Within HSE06 band edges on the r2SCAN+rVV10 line-up, a Pca2_1 Hf$_{0.5}$Zr$_{0.5}$O$_{2}$(001) ferroelectric capacitor with RuAl(110) top and bottom electrodes in short circuit (N = 8 cation planes, ordered alloy, CsCl-type RuAl electrodes strained to the film, abrupt, single domain, P zero in cubic fluorite, 1/2 extra N per outermost cation at the top interface, P pointing toward the bottom interface) (remark: this method missed its lab check) is found to have an electron barrier height for polarization directed away from the interface of 2.18 eV, an electron injection barrier at the electrode to which the polarization points of 2.11 eV, a φ$_{Bp}$ at the interface where P points from the electrode into the film of 3.60 eV and a hole barrier Φ$_{h}$ at the interface with positive bound polarization charge of 3.67 eV.